DFT results

formula & symmetry & case & functional & strain energy [meV per atom] & avg. in-plane stress (+ = tension) [GPa] \\
\hline
PtPdZn2 & Pmmm & -2% biaxial strain in the (001) plane & PET-OMAD-S (machine-learned potential) & 9.409 & -5.439 \\